DFT results

Compound & Symmetry & System & Functional & Remark & Energy of substitution [eV] \\
\hline
Y2Sc3In3N8 (yttrium scandium indium nitride) & C2/m & Lu_{Y} defect, on 1 of 4 sublattice sites & GAM & doubtful: it includes the strain energy of another functional's geometry & -0.02 \\
RhPdIn2 & P4/mmm & Cd substituting for In, 1 in 16 & r2SCAN & - & 0.11 \\
β-KSiH3 & Pnma & Ga_{Si} defect, on 1 of 8 sublattice sites & HSE06 & - & 0.78 \\
intermetallic IrSn & P-3m1 & W_{Sn} defect, on 1 of 18 sublattice sites & SOGGA11 & doubtful: it includes the strain energy of another functional's geometry & 0.95 \\
Mg2ZnS2Se & Cmc21 & Bi substituting for Zn, 1 in 8 & BLYP & doubtful: it includes the strain energy of another functional's geometry & 3.04 \\
Cd2Zn4SSe5 & Cm & Hg_{Zn} defect (site 4 of 4), on 1 of 12 sublattice sites & WC & doubtful: it includes the strain energy of another functional's geometry & 1.04 \\
SnSi4 (tin silicide) & C2/c & As_{Si} defect (site 2 of 4), on 1 of 24 sublattice sites & PBEsol & doubtful & 0.11 \\
beta′-MoO3 & - & Ni_{Mo} defect (site 1 of 2), on 1 of 8 sublattice sites & r²SCAN+rVV10 & doubtful: it includes the strain energy of another functional's geometry & 9.28 \\
CdZn5S5Se & Cm & Cl substituting for S (site 1 of 5), 1 in 15 & MACE-MPA-0 (machine-learned potential) & - & -0.10 \\
hexagonal MgB2 & - & Be_{Mg} defect, on 1 of 24 sublattice sites & MS-B86bl & doubtful: it includes the strain energy of another functional's geometry & 1.14 \\
Co2AuTe4 (cobalt gold telluride) & I4_1/amd & Br_{Te} defect, on 1 of 16 sublattice sites & r²SCAN+SOC & doubtful: it includes the strain energy of another functional's geometry & 0.18 \\
La2Pd3AuAs4 (lanthanum palladium gold arsenide) & C222 & Y_{La} defect, on 1 of 6 sublattice sites & HSE06 & - & 0.91 \\
WAlO4 (tungsten aluminum oxide) & C2/m & vanadium substitutional on W, on 1 of 6 sublattice sites & r2SCAN & - & -0.91 \\
Cd2Hg2SeTe3 & Pmm2 & Au_{Hg} defect, on 1 of 8 sublattice sites & MS0 & doubtful: it includes the strain energy of another functional's geometry & 0.77 \\
Sc3Te4 (scandium telluride) & Cmmm & La_{Sc} defect (site 1 of 2), on 1 of 12 sublattice sites & PET-OMat-S (machine-learned potential) & - & -0.28 \\
Li2PbSnS2Se2 & C2 & O substituting for S, 1 in 8 & PBEsol & - & -1.30 \\
Pd5InSe (palladium indium selenide) & P4/mmm & Br_{Se} defect, on 1 of 4 sublattice sites & r²SCAN-L & doubtful: it includes the strain energy of another functional's geometry & 1.33 \\
MnFe3Se4 (manganese iron selenide) & P-42m & Te_{Se} defect, on 1 of 16 sublattice sites & r2SCAN & doubtful: it includes the strain energy of another functional's geometry & -0.10 \\
1T-TiS2 & P-3m1 & Sn_{Ti} defect, on 1 of 9 sublattice sites & rVV10 & - & 3.53 \\
Ruddlesden–Popper Sr3Ti2O7 & - & Sn_{Ti} defect, on 1 of 8 sublattice sites & HSE06 & doubtful: it includes the strain energy of another functional's geometry & 5.29 \\
Nb3Ni5Sb5 & P1 & Mo substituting for Nb (site 1 of 2), 1 in 6 & r²SCAN+rVV10 & - & 1.62 \\
fluorite-type PtAl2 & - & Cr_{Al} defect, on 1 of 16 sublattice sites & PBEsol & - & 2.00 \\
Pd5CdP (palladium cadmium phosphide) & P4/mmm & S_{P} defect, on 1 of 4 sublattice sites & r²SCAN+SOC & - & 1.00 \\
YGeS & I4/mmm & Si_{Ge} defect, on 1 of 10 sublattice sites & r2SCAN & - & 0.24 \\
Pd2Si (palladium silicide) & P31m & Mn_{Pd} defect (11-fold site), on 1 of 18 sublattice sites & HSE06 & doubtful: it includes the strain energy of another functional's geometry & 0.73 \\
SrHOCl & P6_3mc & I_{Cl} defect, on 1 of 8 sublattice sites & PBEsol & - & 1.20 \\
D022 NbAl3 & I4/mmm & Sn substituting for Al (site 2 of 2), 1 in 27 & LDA & doubtful: it includes the strain energy of another functional's geometry & 0.95 \\
ScVO4 (scandium vanadium oxide) & C2/c & Ru_{V} defect, on 1 of 4 sublattice sites & r2SCAN & - & 6.37 \\
intermetallic ScPdCuSn & F-43m & Si_{Sn} defect, on 1 of 8 sublattice sites & r²SCAN+rVV10 & - & 0.19 \\
La3MnAlS7 (lanthanum manganese aluminum sulfide) & P6_3 & Zn_{Mn} defect, on 1 of 4 sublattice sites & r2SCAN & not the ground state & 0.73 \\
Sc2CdSe4 (scandium cadmium selenide) & I4_1/amd & Ti_{Sc} defect, on 1 of 8 sublattice sites & HSE06 & - & 1.64 \\
PdGeS & Pca2_1 & P_{Ge} defect, on 1 of 8 sublattice sites & HSE06 & - & 0.46 \\